Simulation summary

tetragonal WAl (P4/mmm) by HSEsol (remark: without LO-TO splitting) → highest optical phonon frequency at Γ 348 1/cm
ZrNiCuAl (P-3m1) by EAM (force field) (remark: without LO-TO splitting) → highest optical phonon frequency at Γ 307 1/cm
rhombohedral Ge3Pb6C (R3m) by DFT-HSE06 → average DOS within approximately ±0.2 eV of the Fermi level 0.218 states/eV per atom
rhombohedral NbAgCo3Ni (R3m), +1.5% biaxial strain in the (0001) plane, other dimensions held by MS0 → total magnetic moment per atom 0.54 Bohr magnetons per atom